When volume diffusion of Ga in fcc Cu is calculated with GGA-PBEsol (remark: the same calculation in r2SCAN missed its lab check), the E_m(Ga_Cu–V_Cu) is 0.84 eV.